a collision-limit estimate on PBE0-D3(BJ) predicts that the gas-phase reaction BCl2(SH) → BCl2 + SH (remark: not checked against measurements) has a log10 of an upper bound on the high-pressure rate constant in s⁻¹ (200 °C) of -29.7, a log10 of an upper bound on the high-pressure rate constant in s⁻¹ (300 °C) of -21.4 and a log10 of an upper bound on the high-pressure rate constant in s⁻¹ (400 °C) of -15.6.
HISS gives Hf-site Lu in monoclinic hafnium dioxide (P21/c) (total magnetic moment 2 μB for q = +1 and 1 μB for q = 0) (remark: the same atoms are lower as another defect; such values missed their lab check) an effective phonon energy (charge +1, along the +1/0 configuration coordinate) of 27 meV, a relaxation energy (charge 0, from the geometry of charge +1) of 1.30 eV, a Huang Rhys factor (charge 0, from the geometry of charge +1) of 38, an effective phonon energy (charge 0, along the +1/0 configuration coordinate) of 29 meV and an emission width at 0 K (electron capture at charge +1) of 0.51 eV.
r2SCAN gives an O atom (bonded to 1 In, 1 Ga and 1 Zn; 3.41 Å from the defect) at an O vacancy (charge 0; the missing O was bonded to 1 In, 1 Ga and 1 Zn; nearest metals Ga at 1.6 Å, In at 2.4 Å, Zn at 2.5 Å, Zn at 2.8 Å and In at 3.0 Å) in amorphous InGaZnO4 cooled from the melt at 270 K/ps (remark: such values missed their lab check; a learned potential made the glass; it may ionize in a larger cell) a quadrupole coupling C_Q of ¹⁷O of 4.99 MHz and a field-gradient asymmetry η of 0.13.
r2SCAN+rVV10 gives La-doped monoclinic ZrO2 (P21/c) with La on 6.25% of cation sites and charge-compensating vacancies on 1.56% of O sites (-2% biaxial strain relative to the polar phase's (001) plane, lowest-energy orientation for this phase, one Zr30La2O63 SQS cell) an effective coordination number of La of 6.0, a mean bond length of La of 2.350 Å, an effective coordination number of Zr of 6.5, a mean bond length of Zr of 2.125 Å, an effective coordination number of O of 3.3 and a mean bond length of O of 2.129 Å.
r2SCAN+rVV10 predicts that the reaction Ni* + 2 Cl* + HBr(g) → Ni vacancy + NiClBr(g) + HCl(g) at a top Ni atom (originally bonded to 5 Cl) on NiCl2(10-14) surface (surface unit cell of 1.44 nm²) (remark: this method missed its lab check on which materials etch) has an overall reaction energy per atom removed of 3.27 eV.
r2SCAN gives interstitial C next to interstitial C in diamond cubic Si (Fd-3m) (charge -1, C2h symmetry) a mean distance from C to 3 Si neighbours (for the defect's C with the shorter distance to its nearest Si, 64-site cell, one k-point) of 1.795 Å, a mean distance from C to 3 Si neighbours (for the defect's C with the longer distance to its nearest Si, 64-site cell, one k-point) of 1.796 Å and a net spin moment of 1 μB.
rev-vdW-DF2 gives HCOOH adsorbed on Ir(211) (remark: this method missed its lab check on binding energies) a harmonic free energy of adsorption at 10 Pa (200 °C) of 0.10 eV, a harmonic free energy of adsorption at 10 Pa (300 °C) of 0.35 eV and a harmonic free energy of adsorption at 10 Pa (400 °C) of 0.59 eV.
HSE06-D3(BJ)//r2SCAN+rVV10 predicts that the etch step (*O)2TiF2 + H2O(g) → (*O)TiF2(OH) + *OH (H2O breaking the Ti-O back bond; once the site has reacted with 1 HF; Ti in place of the reacting Si atom; the site also has a dative bond to *OH) on OH-terminated SiO2(101) (α-cristobalite, single silanols, 4.9 OH nm⁻²) (1.63 nm² supercell) (remark: r2SCAN+rVV10 missed its lab check on barriers) has an activation barrier (from the adsorbed state) of 0.93 eV, a transition-state energy (relative to the separated reactants) of 0.32 eV and a reverse barrier of 0.22 eV.